HSE06 predicts that monoclinic YBiO₄ (P2/c) has a calculated min. direct gap of 2.22 eV. Boltzmann equation in r²SCAN gives monoclinic Ag₂MgGeO₄ (Pc) (temperature: 300) a mean κ_lat at T = 300 K obtained by solving the phonon Boltzmann equation with r2SCAN force constants of 0.75 W/(m·K), a lowest principal lattice thermal conductivity at 300 K from the phonon Boltzmann equation with r2SCAN force constants of 0.67 W/(m·K), a κ_L anisotropy (max/min) at 300 K from the r²SCAN phonon BTE of 1.20, an average relative linewidth ⟨Γ/ω⟩ at 300 K from the r2SCAN phonon Boltzmann equation of 7.76 % and a coherence fraction κ_C/(κ_P + κ_C) at 300 K from r2SCAN BTE calculations of 49.85 %.